Computed values

FeMn (space group P-6m2) by PBEsol -> elastic Debye temperature 684.5 K